First-principles data

At the vdW-DF-cx level, Pb3SiSe (space group P3m1) shows an average DOS within approximately ±0.2 eV of the Fermi level of 0.509 states/eV per atom.